First-principles data

Cd36BSe24S12 (P1), no spin by r²SCAN+rVV10 → volume 27.0 Å³ per atom